{"compound": "hexagonal ordered Na0.5Li0.5S", "space_group": "P6_3/mmc, no. 194", "method": "PET-OMAD-S (machine-learned potential)", "lowest zone-centre optic mode frequency (negative when imaginary) [cm⁻¹]": -45.34}
{"compound": "Ta6FeNi", "space_group": "Pm-3", "method": "SevenNet-l3i5 (machine-learned potential)", "lowest zone-centre optic mode frequency (negative when imaginary) [cm⁻¹]": 85.19}
{"compound": "monoclinic O6SnZr2", "space_group": "C2, no. 5", "method": "PBEsol", "lowest zone-centre optic mode frequency (negative when imaginary) [cm⁻¹]": 58.78}
{"compound": "Ga3AlAs4", "space_group": "P3m1", "method": "LDA", "lowest zone-centre optic mode frequency (negative when imaginary) [cm⁻¹]": 50.15}
{"compound": "AuCuV2Se4", "space_group": "P-6m2", "method": "PET-OMat-S (machine-learned potential)", "lowest zone-centre optic mode frequency (negative when imaginary) [cm⁻¹]": 23.52}
{"compound": "orthorhombic Hf7Si8Ta", "space_group": "Pmmm, no. 47", "method": "PET-OMAD-S (machine-learned potential)", "lowest zone-centre optic mode frequency (negative when imaginary) [cm⁻¹]": -41.53}
{"compound": "ordered Cd0.5Zn0.5Cl2", "system": "2D slab", "method": "PBE", "lowest zone-centre optic mode frequency (negative when imaginary) [cm⁻¹]": 58.18}
{"compound": "rhombohedral ordered Ta0.5Nb0.5P", "space_group": "R-3m, no. 166", "method": "MACE-MPA-0 (machine-learned potential)", "lowest zone-centre optic mode frequency (negative when imaginary) [cm⁻¹]": 61.32}
{"compound": "GeSb2SeTe3", "system": "2D slab, under an in-plane biaxial strain of +1%", "method": "PBEsol", "lowest zone-centre optic mode frequency (negative when imaginary) [cm⁻¹]": 39.11}
{"compound": "potarite (HgPd)", "space_group": "P4/mmm, no. 123", "method": "PET-OMat-S (machine-learned potential)", "lowest zone-centre optic mode frequency (negative when imaginary) [cm⁻¹]": 112.8}
{"compound": "MgRuAs2", "space_group": "R3m", "method": "PET-OMat-S (machine-learned potential)", "lowest zone-centre optic mode frequency (negative when imaginary) [cm⁻¹]": 22.61}
{"compound": "rhombohedral O3SbTl3", "space_group": "R3m, no. 160", "method": "PBEsol", "lowest zone-centre optic mode frequency (negative when imaginary) [cm⁻¹]": 20.16, "average high-frequency dielectric constant": 8.512, "orientationally averaged refractive index in the long-wavelength limit": 2.918}